Hf6ZrMoN4 [Imm2] by GGA-PBE (remark: doubtful: the cell and its end members may not have kept one structure) => formation energy referenced to the Amm2 phases of Hf3ZrN2 and Hf3MoN2 5.755 meV atom⁻¹